Computed values

SiO2 in P2/c
functional: r²SCAN
energy above the convex hull: 28 meV/atom
E_coh: 6.44 eV atom⁻¹
density: 1.76 g/cm3
observed: SiO2 (phase not stated): cohesive energy 433 kcal/mol, density 2.65 g/cm³ (crystalline)

Y2SnP in R-3m, no. 166, Mössbauer signal from 119Sn nuclei
functional: r²SCAN+rVV10
Sn Mössbauer isomer shift with respect to CaSnO3 or SnO2: 2.15 mm/s
Mössbauer quadrupole splitting of tin: 2.48 mm/s
electric field gradient Vzz at Sn: -29.9 ×10²¹ V/m²
(Vxx − Vyy)/Vzz at the Sn site: 0.00

Ba2Pd3InSn4 in P-4m2
functional: r²SCAN
In 5p orbital occupancy per atom: 2.2
centroid of the occupied In 5p PDOS (EF = 0): -3.49 eV
Sn 5s orbital occupancy per atom: 1.5
centroid of the occupied Sn 5s PDOS (EF = 0): -7.30 eV
Sn 5p orbital occupancy per atom: 3.0
centroid of the occupied Sn 5p PDOS (EF = 0): -2.53 eV

Na2PaNpO6 in P21/c
functional: r²SCAN
total magnetic moment per atom: 0.2 Bohr magnetons per atom